Computed values

Task: estimate the rev-vdW-DF2 result for HCOO* on Mo(111) (1.2 nm² surface supercell) (remark: the surface itself rearranges; a forced packing, past saturation).
Answer: Φ at 12.5 adsorbates per nm² 6.20 eV and Δq_Bader per adsorbate (mean, negative for electron gain) at 12.5 nm⁻² -0.82 e

Q: What does DFT (PBEsol) give for the band of the antisymmetric Si-H stretch of SiH2 bonded to two Si (one mode per cell) at the reacting site after the step Si2H6(g) → Si2H5* + H* (at an adatom and the nearest rest atom (bare Si and bare Si)) on clean Si(111)-2×2 with adatoms (1.5 nm² supercell) (remark: not checked against measurements; the product may have lower forms; rough, from few k-points)?
A: The I_IR per cell (in-plane, x + y) is 120 km/mol.

Q: What does DFT (r2SCAN) give for a Ga atom (with a share of the trapped electrons; neighbours O at 1.89, 1.93 and 1.94 Å; nearest metal Zn at 2.82 Å; 1.9 Å from the defect) at an O vacancy (charge 0; the missing O was bonded to 2 In, 1 Ga and 1 Zn; nearest metals Zn at 1.8 Å, Ga at 1.9 Å, In at 2.6 Å, In at 2.6 Å and Ga at 3.3 Å) in low-density amorphous InGaZnO4 (4.75 g/cm³) (remark: a learned potential made the glass)?
A: The excess s-electron population in the atomic sphere over that of the same atom in the absence of the defect is 0.11.

Task: estimate the r²SCAN+rVV10 result for the band of the symmetric N-H stretch of hydrogen-bonded NH2 bonded to Si (one mode per cell) at the reacting site after the step N-H* + Hf(MeCp)2Me(OMe) → N-Hf(MeCp)2(OMe)* + CH4 on β-Si3N4(0001) with 6.0 NH2/nm² and 6.0 NH/nm² (1.5 nm² supercell) (remark: such values missed their lab check in r2SCAN+rVV10; the product may have lower forms).
Answer: harmonic wavenumber 3492 cm^-1 and harmonic frequency with H replaced by D 2525 cm^-1

Q: What does DFT (PBEsol) give for Ga-doped rutile TiO2 with 2 Ga replacing Ti and 1 O vacancy per 8 formula units (most stable arrangement found, (001)-oriented film, +2% in-plane biaxial strain, P1 symmetry, axes of the ideal rutile cell, a ≤ b) (remark: the same calculation in r2SCAN+rVV10 missed its lab check; the cell is polar, so this may be a frozen ferroelectric's response; r2SCAN+rVV10 missed a lab check of how strain shifts anatase's soft mode; undoped rutile TiO2 comes out much too soft)?
A: The a-axis soft-mode frequency is 74 cm^-1, the soft-mode frequency along the b axis is 59 cm^-1, the soft-mode frequency (E ∥ c) is 136 cm^-1, the fractional soft-mode contribution to ε_ion along a is 0.44, the fraction of the b-axis ionic permittivity due to the soft mode is 0.46 and the ratio of the soft-mode dielectric strength to the ionic permittivity along c is 0.25.

Q: What does rev-vdW-DF2 give for Hdmpd adsorbed on Ru(10-11) (Hdmpd: 2,4-dimethyl-1,3-pentadiene) (remark: this method missed its lab check on binding energies)?
A: The adsorption free energy in the harmonic approximation at 200 °C and 10 Pa is -1.33 eV, the adsorption free energy in the harmonic approximation at 300 °C and 10 Pa is -1.02 eV and the adsorption free energy in the harmonic approximation at 400 °C and 10 Pa is -0.72 eV.

Q: What does HSE06-D3(BJ)//r²SCAN+rVV10 with a ωB97M-V cluster correction give for the etch step (*O)2SiF2 + NH3(g) → (*O)SiF2(NH2) + *OH (NH3 breaking the Si-O back bond) on α-quartz SiO2(0001) with a geminal silanol density of 9.7 nm⁻² (1.44 nm² supercell) (remark: r2SCAN+rVV10 missed its lab check on barriers; a higher saddle may lie on the way)?
A: The E(TS) − E(adsorbed reactants) is 1.76 eV, the ΔE_TS vs. isolated reactants is 0.98 eV and the backward barrier is 0.38 eV.

Q: What does r²SCAN + T-matrix and Boltzmann transport give for Mn_Al in alpha-Al2O3 (space group #167) (isotropic average, defect density 1e20 cm-3, +1 charge state, 3 unpaired spins, electron-phonon scattering not included) (remark: this method missed its lab check on dopants that give free carriers; the defect's scattering is probably a little low; leaves out scattering by the defect's spin or reorientation)?
A: The lattice contribution to the thermal conductivity at 200 K is 66.7 W/(m·K), the lattice contribution to the thermal conductivity at 400 K is 25.5 W/(m·K) and the lattice contribution to the thermal conductivity at 600 K is 16.4 W/(m·K).